Calculated properties

1. trigonal ZnCdBa$_{2}$O$_{2}$S$_{2}$ [P3m1]: PBEsol+D3(BJ) (remark: doubtful) directionally averaged hole effective mass (harmonic mean) 0.560 m_e
2. MnFePt2Ni7 [Cm]: r²SCAN electronic density of states near the Fermi level (within about 0.4 eV) 0.845 states/eV per atom, spin polarization near E$_{F}$ -62.48 %, largest atomic spin magnetic moment 3.669 μ_B, E$_{mix}$ (ref. Mn$_{2}$Pt$_{2}$Ni$_{7}$ and Fe$_{2}$Pt$_{2}$Ni$_{7}$, both C2/m) 2.361 meV/atom
3. trigonal Pt$_{2}$TiSSe$_{5}$ [P3m1], neutral $\mathrm{V_{Pt}}$ defect (next to 6 Se), 36-atom cell, from the pure elements: optB88-vdW (remark: doubtful: it includes the strain energy of another functional's geometry) formation energy 2.90 eV
4. trigonal Ni$_{6}$BSi$_{2}$ [P31m], neutral $\mathrm{V_{Si}}$ defect, 27-atom cell, from the pure elements: PET-OMat-S (machine-learned potential) formation energy 2.73 eV
5. BaYIn2 [P4/mmm], (110) surface, 8.3 Å film: DFT-LDA (remark: doubtful: it includes the strain energy of another functional's geometry) specific surface energy 0.75 J/m2
6. tetragonal SnCo$_{4}$Sc$_{5}$ [P4/mmm]: MACE-MPA-0 (machine-learned potential) elastic constant C$_{44}$ 38.19 GPa, Voigt-Reuss-Hill Poisson ratio ν$_{VRH}$ 0.301, speed of sound (longitudinal, polycrystalline) 5.246 km s⁻¹, polycrystalline transverse sound velocity 2.798 km s⁻¹, Debye temperature derived from elastic moduli 363.6 K
7. MgRhNiIn [F-43m], (110) surface, 8.8 Å film: BLYP electronic density of states near the Fermi level (within about 0.2 eV) 0.529 states/eV per atom
8. rhombohedral CdPb$_{4}$S$_{3}$Se$_{2}$(11$\bar{2}$0) slab [R3m], 4.2 Å film: HSE E$_{vac}$ − E$_{CBM}$ 2.85 eV
9. Nb2MoRu4Ag [P4/mmm], neutral Ru-on-Ag antisite, 32-atom cell: GGA-PBEsol electronic density of states near the Fermi level (within about 0.4 eV) 0.828 states/eV per atom
10. orthorhombic Ga$_{5}$Co$_{2}$Sr [Immm], neutral $\mathrm{Co_{Ga}}$ defect (8-fold site), 32-atom cell, from the pure elements: PET-OMat-S (machine-learned potential) formation energy 1.16 eV
11. Mn [Cmcm], (010) surface, 13.7 Å film: HSE electronic density of states near the Fermi level (within about 0.2 eV) 0.718 states/eV per atom
12. YRh2Ga2 [P4/nmm], (100) surface, 6.3 Å film: HISS (remark: doubtful: it includes the strain energy of another functional's geometry) specific surface energy 1.56 J/m2